Calculated properties

CsNa4H5 (C2/m); r2SCAN; static permittivity 10.1
MgPb2ZnTe4 (R3m, no. 160); LDA; mean electron mass 0.41 m_e
GaAlIn2PAs3 (Pmm2, no. 25); HSE06; calculated smallest direct gap 1.236 eV
Li3PTe4 (I-42m); r2SCAN; static permittivity 8.8